Calculated properties

Task: estimate the PBEsol result for Mg2 S3 Se1 Sn2 in Cm.
Answer: mean bond length between the Mg site and its 6 nearest neighbours 2.668 Å

Q: What does PBE give for thortveitite-type magnesium pyroarsenate in C2/m?
A: The mean bond length between the Mg site and its 6 nearest neighbours is 2.136 Å.

Q: What does rVV10 give for Br2 Cl2 Mg1 Mn1 in C2/m?
A: The mean bond length between the Mg site and its 6 nearest neighbours is 2.593 Å.

Q: What does PBE give for Ba1 Cd4 Mg1 Sb4 in P2/m?
A: The mean bond length between the Mg site and its 6 nearest neighbours is 3.201 Å.